Ti4Nb4C5N3 (R-3m, rhombohedral), spin-orbit: if heavy; anisotropic Eliashberg theory in r2SCAN; Tc (anisotropic Eliashberg, r2SCAN, any SOC correction included) 9.6 K
rock salt NbC, spin-orbit: if heavy; anisotropic Eliashberg theory in r2SCAN; Tc (anisotropic Eliashberg, r2SCAN, any SOC correction included) 16.8 K
NiBe6 (R-3, rhombohedral), spin-orbit: if heavy; anisotropic Eliashberg theory in r2SCAN; Tc (anisotropic Eliashberg, r2SCAN, any SOC correction included) 3.1 K
Ni2Cu2H3 (Cmmm), spin-orbit: if heavy; anisotropic Eliashberg theory in r2SCAN; Tc (anisotropic Eliashberg, r2SCAN, any SOC correction included) 1.5 K
LiMg6B2 (P3m1, trigonal), spin-orbit: if heavy; anisotropic Eliashberg theory in r2SCAN; Tc (anisotropic Eliashberg, r2SCAN, any SOC correction included) 55.4 K
ScNb4B6P2 (P-6m2, hexagonal), spin-orbit: if heavy; anisotropic Eliashberg theory in r2SCAN; Tc (anisotropic Eliashberg, r2SCAN, any SOC correction included) 0.0 K
V2MoSi (P42/mmc, tetragonal), spin-orbit: if heavy; anisotropic Eliashberg theory in r2SCAN; Tc (anisotropic Eliashberg, r2SCAN, any SOC correction included) 1.0 K
Mo19Si5 (Pmmm, orthorhombic), spin-orbit: if heavy; anisotropic Eliashberg theory in r2SCAN; Tc (anisotropic Eliashberg, r2SCAN, any SOC correction included) 2.2 K
CsSi2 (P-3m1, trigonal), spin-orbit: if heavy; anisotropic Eliashberg theory in r2SCAN; Tc (anisotropic Eliashberg, r2SCAN, any SOC correction included) 1.4 K
Zr3Al (Pm-3n, cubic), spin-orbit: if heavy; anisotropic Eliashberg theory in r2SCAN; Tc (anisotropic Eliashberg, r2SCAN, any SOC correction included) 6.3 K
LiNi2H4 (Cmcm, orthorhombic), spin-orbit: if heavy; anisotropic Eliashberg theory in r2SCAN; Tc (anisotropic Eliashberg, r2SCAN, any SOC correction included) 0.0 K
Zn2GaAl2 (I4/mmm), spin-orbit: if heavy; anisotropic Eliashberg theory in r2SCAN; Tc (anisotropic Eliashberg, r2SCAN, any SOC correction included) 2.5 K
Be3Al5B4 (P-43m), spin-orbit: if heavy; anisotropic Eliashberg theory in r2SCAN; Tc (anisotropic Eliashberg, r2SCAN, any SOC correction included) 0.1 K
VSi2 (F222), spin-orbit: if heavy; anisotropic Eliashberg theory in r2SCAN; Tc (anisotropic Eliashberg, r2SCAN, any SOC correction included) 0.0 K
MoGe (P213), spin-orbit: if heavy; anisotropic Eliashberg theory in r2SCAN; Tc (anisotropic Eliashberg, r2SCAN, any SOC correction included) 9.6 K
Ti4NbN4 (Cm, monoclinic); anisotropic Eliashberg theory in r2SCAN; Tc (anisotropic Eliashberg, r2SCAN, any SOC correction included) 4.0 K